DFT results

- CaF₆Ge₂ in C2/c: r²SCAN highest LO frequency of the IR-active modes 607 cm-1